Simulation summary

Fe3NaO9Pd2 (R-3c) by r2SCAN+U → calculated minimum direct band gap 0.96 eV
GaMo3O6 (P1) by r2SCAN → calculated minimum direct band gap 0.38 eV
AsKMoS (R3m) by HSE06 → calculated minimum direct band gap 1.51 eV
GeO6Zr2 (I4_1/a) by r2SCAN → calculated minimum direct band gap 4.58 eV
AlMnO3 (P-1) by r2SCAN+U → calculated minimum direct band gap 1.96 eV
MgB12H9 (P1) by HSE06 → calculated minimum direct band gap 4.17 eV
Mg3Ni2Fe7O15F (R3m) by HSE06 → calculated minimum direct band gap 2.65 eV
Cs2Cu3F12Ti (R-3m) by r2SCAN+U → calculated minimum direct band gap 3.19 eV